At the r2SCAN meta-GGA level, Lu2ZnGeO6 in P21/c shows a volumetric mass density of 9.01 g/cm^3, a decomposition energy (negative if stable) of 39 meV/atom and a cohesion energy of 5.92 eV/atom. In experiments on WB (I41/amd), the density is 16 g/cm³ (δ, tetragonal) and the cohesive energy is 7.73 eV per atom (tetragonal, atomization energy from thermochemical data at 298 K). According to r2SCAN meta-GGA, alpha-WB in I41/amd has a volumetric mass density of 15.63 g/cm^3, a decomposition energy (negative if stable) of -62 meV/atom, a cohesion energy of 7.46 eV/atom and a density of states at the Fermi level of 0.28 per eV per atom. At the r2SCAN meta-GGA level, NaLi3WO5 in P-1 shows a volumetric mass density of 5.25 g/cm^3, a decomposition energy (negative if stable) of 12 meV/atom and a cohesion energy of 5.13 eV/atom. According to r2SCAN+U, NiFe5O8 in P2/m has a volumetric mass density of 5.11 g/cm^3 and a decomposition energy (negative if stable) of 51 meV/atom.